DFT results

## *AlH(CH3) → *Al(CH3) + *H on the Al/Rh-terminated RhAl(110) facet
RPBE//rev-vdW-DF2 results
remark: this method puts whole depositions too far uphill; a bond is so stretched that an adsorbate may be little more than its pieces
reaction energy (each species adsorbed separately): -0.06 eV

## amorphous indium gallium zinc oxide with an atomic ratio of In:Ga:Zn = 5:1:3, O atom (neighbours Zn at 1.91 Å (which has 4 O), In at 2.06 Å (3 O), In at 2.16 Å (6 O), Zn at 2.21 Å (5 O); 3.43 Å from the defect) at an O vacancy holding one H (charge 0; as H on metal; the missing O was bonded to 2 In, 1 Ga and 1 Zn; nearest metals Ga at 2.0 Å, In at 2.1 Å, In at 2.2 Å, Zn at 2.4 Å and In at 3.4 Å)
r²SCAN results
remark: a learned potential made the glass; this form is never the stable one in HSE06
net s spin on the atom (in its PAW sphere): 0.003 electrons
net p spin on the atom (in its PAW sphere): 0.049 electrons

## SiH2Cl2* dissociation into SiH2Cl* and Cl* on the Si-terminated C49-TiSi2(021) surface (a < c < b)
harmonic transition-state theory on RPBE//rev-vdW-DF2 results
remark: DFT didn't follow the whole path; the reactant is unbound in this method, so this means little
log10 of the forward rate constant in s⁻¹ (200 °C): 3.1
log10 of the forward rate constant in s⁻¹ (300 °C): 4.6
log10 of the forward rate constant in s⁻¹ (400 °C): 5.6

## the reaction CH3CH2CH2C* → CH2CH2CH2C* + H* on Ir(211)
harmonic transition-state theory on RPBE//rev-vdW-DF2 results
log10 of the forward rate constant in s⁻¹ (200 °C): 8.3
log10 of the forward rate constant in s⁻¹ (300 °C): 9.0
log10 of the forward rate constant in s⁻¹ (400 °C): 9.4
log10 of the backward rate constant in s⁻¹ (300 °C, per site at unit coverages): 5.5

## the reaction CNH2* → NH2* + C* on Si-terminated Mo3Si(110)
harmonic transition-state theory on rev-vdW-DF2 results
remark: this method missed its lab check on barriers
log10 of the forward rate constant in s⁻¹ (200 °C): 0.8
log10 of the forward rate constant in s⁻¹ (300 °C): 3.1
log10 of the forward rate constant in s⁻¹ (400 °C): 4.7
log10 of the backward rate constant in s⁻¹ (300 °C, per site at unit coverages): 2.8

## slab model of the orthorhombic Pca21 ZrO2 (001) surface (free-standing, 6 cation layers), polar axis c, with 4 H2O taken up on each face and 1 × (H⁺ taken off on the positive face and H⁺ added on the negative face) per 27 Å² cell
one-shot HSE06 on r²SCAN+rVV10 orbitals and geometries results
remark: this method missed its lab check; some molecules are loosely bound and turn easily; sensitive to the arrangement of H; the k-mesh can miss a band edge
ionisation energy (from the bulk band edge, polarization's positive face): 7.30 eV
ionisation energy (from the bulk band edge, polarization's negative face): 7.52 eV

## Cl_O in amorphous In-Ga-Zn-O (In:Ga:Zn = 1:1:2), at an O site originally bonded to Zn at 1.98 Å, In at 2.11 Å, Zn at 2.13 Å, In at 2.21 Å
HISS results
remark: a learned potential made the glass; not checked against measurements; one site in one model
transition level below conduction band (+1/-1): -1.32 eV

## amorphous InGaZnO4 of low density (4.75 g/cm³), O atom (neighbours Ga at 1.84 Å (which has 5 O), Zn at 1.88 Å (4 O), In at 2.09 Å (5 O); 2.75 Å from the defect) at interstitial H (charge -1; as H on metal; nearest metals In at 1.9 Å, In at 1.9 Å, Ga at 3.2 Å, Ga at 3.2 Å and Zn at 3.3 Å)
r²SCAN results
remark: such values missed their lab check; a learned potential made the glass; usually not the lowest form at this charge; includes a lasting rearrangement of the glass
quadrupole coupling C_Q of ¹⁷O: 4.89 MHz
field-gradient asymmetry η: 0.53